DFT-PBEsol gives Nd3Te4 (space group I-43d) a mean linear thermal expansion at 300 K in the full quasi-harmonic approximation by PBEsol of 19.1 10⁻⁶/K and a share of the positive part of the expansion at 300 K that modes with a negative Grüneisen parameter cancel, by PBEsol of 0.00 %.